Computed values

compound & space group & functional & magnetization M [μB/atom] \\
\hline
CoFeMnAs & I4$_1$/amd, No. 141 & DFT-r2SCAN & 0.00 \\